{"formula": "RuAl with 1.5% Au substituted for Ru", "xc": "VASP (PBEsol), unrelaxed", "slip-plane APB energy [mJ/m²]": 1049, "antiphase boundary energy γ_APB in the cross-slip plane [mJ/m²]": 1361, "relative change in unit-cell parameter caused by the solute [%]": 0.112}